Task: estimate the r²SCAN on HSE06 geometries result for interstitial Zr in monoclinic ZrO2 in P21/c (charge +1, spin 1/2, about C1 symmetry, nucleus: Zr with 7 O at 2.13 to 2.29 Å and 1 Zr at 2.76 Å, 2.76 Å from the atom with the most spin) (remark: hardly checked against measurements for such a metal; the orbital term is left out, and may be large; the isotropic part lacks core polarization; in a test radical the isotropic part was over 25% off the all-electron value).
Answer: axial ⁹¹Zr hyperfine coupling b (A∥ = a + 2b) -12.9 MHz

Q: What does PBEsol on HSE06 geometries give for an O vacancy with added F (charge +1; 0.9 Å into the amorphous Al2O3 from the interface; nearest its centre are F at 0.0 Å, Al at 1.8 Å and Al at 1.8 Å) in a stack of amorphous Al2O3 on (-201) β-Ga2O3 (remark: atoms' shifts narrowly missed their lab check; one small model of the interface; the glass has partly ordered)?
A: The initial-state O 1s binding-energy shift caused by the defect (one atom 2.8 Å from the defect's centre, the higher in value of 2 sorts there) is 0.51 eV, the initial-state Al 2p binding-energy shift caused by the defect (one atom 3.0 Å from the defect's centre) is 0.48 eV, the initial-state O 1s binding-energy shift caused by the defect (one atom 3.0 Å from the defect's centre) is 0.39 eV, the initial-state O 1s binding-energy shift caused by the defect (mean over 2 atoms 3.1 Å from the defect's centre, the lower in value of 2 sorts there) is 0.50 eV, the initial-state O 1s binding-energy shift caused by the defect (one atom 3.1 Å from the defect's centre, the higher in value of 2 sorts there) is 0.61 eV and the initial-state O 1s binding-energy shift caused by the defect (one atom 3.2 Å from the defect's centre) is 0.37 eV.

Q: What does ωB97M-V//ωB97X-D3(BJ) give for the gas-phase dissociative ionization e⁻ + Co(NH2) → Co⁺ + NH2 + 2 e⁻ (remark: not checked against measurements; spin-contaminated)?
A: The thermochemical threshold energy at 0 K is 10.24 eV.

Q: What does HSE06-D3(BJ)//r²SCAN+rVV10 give for a full inhibitor layer of bis(dimethylamino)dimethylsilane (bound by SiMe2(NMe2)2 + H* → SiC4H12N* + C2H7N) on amorphous Ta2O5 with 4.7 OH per nm² (1.27 nm² cell, 3.1 molecules per nm²) (remark: r2SCAN+rVV10 missed its lab check on layers' densities and losses; one patch of a glass that a learned potential made; the slab has a lower form)?
A: The mean reaction energy per molecule is -1.36 eV and the reaction energy of putting back the most weakly held molecule is -0.98 eV.

Q: What does transition-state theory on HSE06-D3(BJ)//r²SCAN+rVV10 give for the reaction MoCl5 → MoCl4* + Cl* at a full inhibitor layer of 1,3-diisopropylimidazol-2-ylidene (bound by IiPr → IiPr*; 0.9 per nm²) on a-Al2O3 with a surface OH coverage of 7.2 per nm² (surface cell area 1.11 nm², p = 10 Pa) (remark: not checked against measurements; a product has no bond to the surface, and might desorb; a surface atom is drawn up, over an unknown barrier; from a constrained structure, not a true saddle; one patch of a glass that a learned potential made; the product can fall back, so it assumes a further step that takes 1 s; the slab has a lower form; with estimated vibrations)?
A: The log10 of the net rate per site in s⁻¹, ignoring competing reactions (250 °C) is 3.3, the log10 of the net rate per site in s⁻¹, ignoring competing reactions (400 °C) is 4.0 and the log10 of the net rate per site in s⁻¹, ignoring competing reactions (550 °C) is 1.9.

Task: estimate the r²SCAN on HSE06 geometries result for a native Si interstitial in alpha-quartz SiO2 in P3221, No. 154 (charge +3, spin 1/2, about C1 symmetry, nucleus: Si with 3 O at 1.58 to 1.78 Å and 1 Si at 2.61 Å, part of the defect and with the most spin) (remark: this charge is never the stable one; the isotropic part lacks core polarization).
Answer: isotropic ²⁹Si hyperfine coupling a -1894 MHz and axial ²⁹Si hyperfine coupling b (A∥ = a + 2b) -54.5 MHz

Task: estimate the B2GP-PLYP-D3(BJ)//ωB97X-D3(BJ) result for the gas-phase dissociative ionization e⁻ + MoO(acac)2 → Mo(acac)2 + O⁺ + 2 e⁻ (acac: acetylacetonato) (remark: not checked against measurements).
Answer: thermochemical threshold energy at 0 K 19.90 eV

Task: estimate the optB88-vdW on rev-vdW-DF2 geometries result for an ordered monolayer of the thiol C4H10S (R-SH → RS* + ½ H2, R = butyl) on bare Cu(111) (5.21 molecules per nm², 2 per cell) (remark: not checked against measurements; without the metal adatoms that real thiolates bind).
Answer: reaction energy per molecule (from the uncoated surface and the gas, negative if favourable) -1.47 eV

Q: What does DFT-r2SCAN give for a Cd substitutional on Sn in rutile SnO2 (defect charge of -2)?
A: The Bader charge of O (mean over 6 atoms 2.2 Å from the defect's centre) is -1.27 e, the Bader charge of Sn (mean over 2 atoms 3.2 Å from the defect's centre) is 2.58 e, the Bader charge of O (mean over 4 atoms 3.6 Å from the defect's centre) is -1.29 e and the Bader charge of Sn (mean over 3 atoms 3.7 Å from the defect's centre) is 2.57 e.

Task: estimate the DFT-r2SCAN result for an O atom (bonded to 2 In and 1 Ga; 2.76 Å from the defect) at an O vacancy holding one H (charge -1; as H on metal; the missing O was bonded to 2 In and 1 Ga; nearest metals In at 1.9 Å, In at 2.1 Å, Ga at 2.9 Å, In at 3.1 Å and Ga at 3.2 Å) in amorphous oxide with a metal composition of In:Ga:Zn = 4:2:3 (remark: not checked against measurements; a learned potential made the glass; it may ionize in a larger cell; metals trap two of the electrons, and in HSE06 such forms are almost never as stable as charge +1; includes a lasting rearrangement of the glass; without the cell's charged background, about 0.2 eV higher per unit of positive charge; with the core hole its sign may differ).
Answer: initial-state O 1s binding-energy shift (relative to its element's mean in the defect-free film) -0.32 eV and initial-state O 1s binding-energy shift (relative to the same atom without the defect) 0.19 eV

Task: estimate the LAK on r²SCAN geometries result for an In atom (bonded to 6 O; 3.99 Å from the defect) at an O vacancy holding one H (charge +1; as H on metal; the missing O was bonded to 3 In and 1 Zn; nearest metals In at 1.9 Å, In at 2.5 Å, Zn at 2.6 Å, In at 2.7 Å and In at 3.3 Å) in amorphous oxide with a metal composition of In:Ga:Zn = 2:1:1 (remark: such values missed their lab check, which had only other elements; a learned potential made the glass; includes a lasting rearrangement of the glass).
Answer: quadrupole coupling C_Q of ¹¹⁵In -247 MHz

Q: What does PBE0-D3(BJ)/SMD//B3LYP-D4 with no outer waters give for the aqueous conversion of [Al(C3H2O4)(OH)(H2O)3] (octahedral, singlet, ligand bound by 2 carboxyl O) to [Al(C3H2O4)(OH)(H2O)2] (trigonal bipyramidal, singlet, ligand bound by 2 carboxyl O) (balanced by liquid water; ligand, in any protonation state: malonate) (remark: not checked against measurements)?
A: The standard Gibbs energy change at 25 °C is 3.6 kJ/mol.

Task: estimate the optB88-vdW//rev-vdW-DF2 result for the reaction Co(tmeda)Cl2* → CoCl2* + tmeda* on Co/Si-terminated CoSi(100) (tmeda: tetramethylethylenediamine) (remark: the same calculation in rev-vdW-DF2 missed its lab check; no saddle, and the path may rise further).
Answer: energy of the proposed path's top above the adsorbed reactant 0.10 eV and energy of the proposed path's top relative to the gas-phase reactant -3.56 eV

Q: What does ωB97X-D3(BJ) give for the reactant complex (RC) for the abstraction WOCl4(g) + SiH3(g) → WOCl3(g) + SiH3Cl(g) (doublet state)?
A: The W-Cl distance (bond that the reaction breaks) is 2.30 Å, the W-Cl Mayer bond order (bond that the reaction breaks) is 1.05, the Si-Cl distance (bond that the reaction forms) is 3.29 Å and the Si-Cl Mayer bond order (bond that the reaction forms) is 0.04.

Q: What does harmonic transition-state theory on RPBE//rev-vdW-DF2 give for the bond scission of adsorbed Ti(CH3)Cl3 that gives TiCl3* and CH3* on Si-terminated C54-type TiSi2(111) (remark: the surface itself rearranges)?
A: The log10 of the forward rate constant in s⁻¹ (200 °C) is 8.0, the log10 of the forward rate constant in s⁻¹ (300 °C) is 8.8, the log10 of the forward rate constant in s⁻¹ (400 °C) is 9.3, the log10 of the backward rate constant in s⁻¹ (300 °C, per site at unit coverages) is 5.0 and the log10 of the reaction probability per collision from the gas (300 °C) is -10.6.

Q: What does DFT-HSE06 give for a P substitutional on N in w-AlN (q = +3, S = 1/2, approximately C1 symmetry) (remark: a lower, rearranged state exists)?
A: The net spin on all the Al atoms is 0.14 electrons, the net spin on all the N atoms is 0.33 electrons and the net spin on all the P atoms is 0.53 electrons.

Q: What does DFT-r2SCAN give for wurtzite AlN with 16.7% Ga on the cation sublattice (zero external stress, random alloy modelled by one Al40Ga8N48 SQS)?
A: The static permittivity perpendicular to c (at fixed strain) is 8.06 and the static permittivity along c (at fixed strain) is 9.35.

Q: What does r²SCAN+rVV10//rev-vdW-DF2 give for surface decomposition of CHC* to C2* + H* on the Al termination of RuAl(100) (remark: not checked against measurements)?
A: The reaction energy (each species adsorbed separately) is 0.27 eV.

Task: estimate the DFT-r2SCAN result for an O atom (bonded to 3 In and 1 Zn; 3.13 Å from the defect) at an O vacancy holding one H (charge -1; as H on metal; the missing O was bonded to 3 In and 1 Zn; nearest metals In at 1.7 Å, In at 2.0 Å, In at 2.3 Å, In at 3.5 Å and In at 3.9 Å) in amorphous oxide with a metal composition of In:Ga:Zn = 10:1:1 (remark: not checked against measurements; a learned potential made the glass; it may ionize in a larger cell; metals trap two of the electrons, and in HSE06 such forms are almost never as stable as charge +1; without the cell's charged background, about 0.2 eV higher per unit of positive charge; with the core hole its sign may differ).
Answer: initial-state O 1s binding-energy shift (relative to its element's mean in the defect-free film) -0.25 eV and initial-state O 1s binding-energy shift (relative to the same atom without the defect) -0.01 eV

Q: What does DD-r²SCAN give for Sn on La's site in hexagonal La2O3 in P-3m1 (in its lowest form at each charge) (remark: not checked against measurements)?
A: The lowest principal value of the elastic dipole (positive if it expands the crystal) (charge +1, Fermi level at the valence band top) is -7.8 eV, the middle principal value of the elastic dipole (positive if it expands the crystal) (charge +1, Fermi level at the valence band top) is -7.8 eV and the highest principal value of the elastic dipole (positive if it expands the crystal) (charge +1, Fermi level at the valence band top) is 1.2 eV.

Task: estimate the rev-vdW-DF2 result for the reaction H2O* + Cl* → HCl* + OH* on Si-terminated PtSi(011) (axes b < a < c) (remark: this method missed its lab check; a lower minimum lies just before the saddle; the top lies below the separated reactants or products).
Answer: activation barrier from the separately adsorbed reactants 0.29 eV

Q: What does r²SCAN+rVV10 give for a metal-ferroelectric-metal stack of (111)-oriented Pca2_1 Hf0.5Zr0.5O2 and Pt(111) electrodes at zero bias (6 cation planes thick, ordered alloy, fcc Pt strained to fit the film, abrupt single-domain model, polarization counted from cubic fluorite, polarized from bottom to top, with one O vacancy in the outermost layer at the top interface, one per 45 Å², neutral cell, planes counted from the interface that the polarization points away from) (remark: not checked against measurements; an electrode reconstructed)?
A: The out-of-plane polar cation-anion offset in cation plane 1 is 0.12 Å, the out-of-plane polar cation-anion offset in cation plane 2 is 0.17 Å, the out-of-plane polar cation-anion offset in cation plane 3 is 0.16 Å, the out-of-plane polar cation-anion offset in cation plane 4 is 0.16 Å, the out-of-plane polar cation-anion offset in cation plane 5 is 0.16 Å and the out-of-plane polar cation-anion offset in cation plane 6 is 0.23 Å.

Task: estimate the transition-state theory on r²SCAN+rVV10 result for the reaction Hf-O + NH3 → Hf-NH2 + H-O of one molecule with one Hf-O bond in amorphous-phase HfO2 (representative scissile bond of 2.25 Å, attacked Hf center 6-fold coordinated by O, departing O 3-fold by Hf, angled 106° and 140° from that bond) (remark: not checked against measurements; a learned potential made the glass; other bonds change too; may be several orders of magnitude too high; the search is unsure in glasses with a metal; the attacked bond doesn't fully break; no tunnelling or back reaction).
Answer: log10 of the rate per bond in s⁻¹ (in equilibrium with the gas at 1 bar, 25 °C) -36.6

Q: What does harmonic transition-state theory on rev-vdW-DF2 give for the AlH dissociation step on Al-terminated Al3Ta(110) (AlH(a) → Al(a) + H(a)) (remark: this method missed its lab check on barriers)?
A: The log10 of the forward rate constant in s⁻¹ (200 °C) is 12.8, the log10 of the forward rate constant in s⁻¹ (300 °C) is 12.8, the log10 of the forward rate constant in s⁻¹ (400 °C) is 12.9 and the log10 of the backward rate constant in s⁻¹ (300 °C, per site at unit coverages) is 11.8.

Q: What does ωB97X-D3(BJ) give for gaseous ClF4⁻ (singlet, anion of: chlorine tetrafluoride)?
A: The Cl-F distance (center to ligand) is 1.791 Å, the smallest F-Cl-F angle is 90 degrees and the largest F-Cl-F angle is 180 degrees.

Q: What does DFT-r2SCAN give for Al-terminated θ-CuAl2(100) under a thin melt-quenched TiN layer (overlayer: 43 atoms/nm², samples averaged: 2, as-cut height of top layer over next (Al) layer: 1.09 Å, surface cell: 115 Å²) (remark: a learned potential made the layer; the bare face reconstructs in this cell)?
A: The mean Al-N bond length between added atoms and the substrate is 1.97 Å, the mean Al-Ti bond length between added atoms and the substrate is 2.90 Å and the mean Cu-Ti bond length between added atoms and the substrate is 3.24 Å.

Task: estimate the rev-vdW-DF2 result for surface decomposition of SiCl3F* to SiCl2F* + Cl* on the Si termination of CoSi2(111) (remark: this method missed its lab check).
Answer: activation barrier from the adsorbed reactant 1.07 eV and energy of the transition state relative to the gas-phase reactant 0.68 eV

Q: What does ωB97M-V//ωB97X-D3(BJ) give for gaseous RhF6⁺ (in loosely held pieces, cation of: rhodium hexafluoride)?
A: The ground-state spin multiplicity is 1.

Q: What does RPBE on r²SCAN geometries give for an La atom occupying an Ti site in amorphous TiN (arithmetic mean over sites) (remark: not checked against measurements; a learned potential made the glass; some hops differ from the host atom's; sites were chosen for an easy hop of the host's atom)?
A: The binding energy to a neighbouring Ti vacancy (positive if they attract) is 0.62 eV and the activation energy of the vacancy hop relative to Ti's own (barrier difference less binding) is -1.03 eV.

Task: estimate the CCSD(T)//ωB97X-D3(BJ) result for the gas-phase dissociation AlMe(OH) → Al(OH) + CH3 (remark: not checked against measurements).
Answer: bond dissociation energy at 0 K 1.36 eV

Q: What does DFT-r2SCAN give for an O atom (bonded to 1 Ga and 3 Zn; 3.88 Å from the defect) at an O vacancy holding one H (charge +1; as H on metal; the missing O was bonded to 1 In, 1 Ga and 2 Zn; nearest metals Ga at 1.9 Å, Zn at 2.0 Å, In at 2.1 Å, Zn at 2.6 Å and Ga at 3.5 Å) in amorphous InGaZnO4 quenched at 270 K/ps (remark: not checked against measurements; a learned potential made the glass; without the cell's charged background, about 0.2 eV higher per unit of positive charge; with the core hole its sign may differ)?
A: The initial-state O 1s binding-energy shift (relative to its element's mean in the defect-free film) is -0.15 eV and the initial-state O 1s binding-energy shift (relative to the same atom without the defect) is -0.05 eV.

Task: estimate the ωB97M-V//ωB97X-D3(BJ) result for gaseous SeO2F2 (name: difluorodioxoselenium).
Answer: O 2p share of the extra electron's orbital in the relaxed anion 35 %, F 2p share of the extra electron's orbital in the relaxed anion 27 %, Se 4s share of the extra electron's orbital in the relaxed anion 17 %, Se 4p share of the extra electron's orbital in the relaxed anion 16 % and root-mean-square radius of the extra electron's orbital in the relaxed anion 1.7 Å